First-principles data

Crystal & Space group & Method & Optical absorption coefficient for vertical transitions at a wavelength of 589 nm [per μm] & Ideal solar cell efficiency for a 0.5 μm thick absorber with direct absorption only [%] \\
\hline
Ba₂BiFeO₆ & #225 & r2SCAN+U shifted to the HSE06 gap & 0.50 & 12.3 \\
perovskite N₃TaTh & - & r2SCAN shifted to the HSE06 gap & 19 & 29.0 \\
Cs2TcI6 & Fm-3m & r2SCAN+rVV10 shifted to the HSE06 gap & 0.89 & 18.3 \\
ZrFeIrAl & F-43m & r2SCAN shifted to the HSE06 gap & 30 & 29.3 \\
Br₄V & #111 & r2SCAN+U+rVV10 shifted to the HSE06 gap & 3.4 & 14.4 \\
BaO & #223 & r2SCAN+rVV10 shifted to the HSE06 gap & 0.00 & 1.2 \\
Ag₈SSe₆ & #200 & r2SCAN+rVV10 shifted to the HSE06 gap & 12 & 25.9 \\
CrSbTe & #198 & r2SCAN shifted to the HSE06 gap & 44 & 20.0 \\